Computed values

formula & symmetry & case & theory & average volume per atom [Å³/atom] \\
\hline
ordered La$_{2}$GeBr$_{1.5}$Cl$_{0.5}$ & Cm & - & r2SCAN+D3(BJ) & 33 \\
ordered In$_{0.2}$Al$_{0.8}$P & R3m & - & HSEsol & 21 \\
In$_{2}$AlNSb$_{2}$ & P3m1 & - & r2SCAN+rVV10 & 26 \\
InAl$_{2}$N$_{3}$ & P3m1 & ε_[0001] = +3%, uniaxial & r2SCAN meta-GGA & 12 \\